splitting of surface-bound MoF₆ into adsorbed MoF₅ and one fluorine adatom on the silicon-terminated (112) face of tetragonal MoSi₂ precovered with 4.8 iodine atoms per square nanometer, 1.24 nm² cell; harmonic transition-state theory on r2SCAN+rVV10//rev-vdW-DF2 (remark: the same calculation in rev-vdW-DF2 missed its lab check on clean surfaces' barriers; the surface itself rearranges; the layer rearranges into a higher form than its reference, and a lower one may exist; any barrier to entering the layer is left out; may be too fast, as any rise to the separated fragments isn't counted); log10 of the reaction probability per collision from the gas (300 °C, if the layer doesn't block it) 0.0
Al(CH₃)₃* dissociation into Al(CH₃)₂* and CH₃* on F-precovered Ru(0001) (11.8 F/nm²), 1.02 nm² cell; harmonic transition-state theory on RPBE//rev-vdW-DF2 (remark: any barrier to entering the layer is left out; no saddle, as the path falls straight to the products; may be too fast, as any rise to the separated fragments isn't counted); log10 of the reaction probability per collision from the gas (300 °C, if the layer doesn't block it) -10.7
elementary step Al(CH₃)₃* → Al(CH₃)₂* + CH₃* over Mo(321) in the presence of 3.6 preadsorbed N(CH₃)₂ species per nm², 1.11 nm² cell; harmonic transition-state theory on r2SCAN+rVV10//rev-vdW-DF2 (remark: the same calculation in rev-vdW-DF2 missed its lab check on clean surfaces' barriers; the layer rearranges into a higher form than its reference, and a lower one may exist; may be too fast, as any rise to the separated fragments isn't counted); log10 of the reaction probability per collision from the gas (300 °C, if the layer doesn't block it) -0.1
reaction N2H4* → 2 NH2* on Rh(211) precovered with 1.7 hfac per nm², 1.78 nm² cell, hfac: hexafluoroacetylacetonate; harmonic transition-state theory on optB88-vdW//rev-vdW-DF2 (remark: the same calculation in rev-vdW-DF2 missed its lab check on clean surfaces' barriers; the layer has a lower arrangement that the search missed; the search may have missed a lower arrangement of the layer; any barrier to entering the layer is left out); log10 of the reaction probability per collision from the gas (300 °C, if the layer doesn't block it) 0.0